GeIrTi in P-6m2 | MACE-MPA-0 (machine-learned potential) | heat of formation: -0.71 eV per atom
TaB3 in R-3m | PET-OMat-S (machine-learned potential) | heat of formation: -0.41 eV per atom
CoRh₂Se₂Te₂ in Imma | HSE06 (remark: doubtful: it includes the strain energy of another functional's geometry) | heat of formation: -0.34 eV per atom
BiS₄Tl₂Y in P2/m | AM05 | heat of formation: -0.98 eV per atom